{"compound": "LaLuCu₂O₆", "space_group": "R32, no. 155", "method": "SCAN", "remark": "doubtful: it includes the strain energy of another functional's geometry", "mixing energy relative to LaCuO₃ and LuCuO₃ in the R3̄c structure [meV per atom]": 19.40}